## HfO2 (Pca21), Ti on Hf's site, charge +2, spin 1, about C1 symmetry, nucleus: Hf with 7 O at 2.02 to 2.28 Å, 2.28 Å from the atom with the most spin
DD-PBE0 on HSE06 geometries results
remark: a lower, rearranged state exists; the electron may be partly the host's own
net spin on the atom (in its Voronoi cell): -0.010 electrons

## 3C-SiC (F-43m), Mo on Si's site, 3C polytype, charge 0, spin 1, about Td symmetry, nucleus: Si with 4 C at 1.88 to 1.89 Å, 5.34 Å from the atom with the most spin, mean of 12 alike
HSE06 results
net spin on the atom (in its Voronoi cell): 0.001 electrons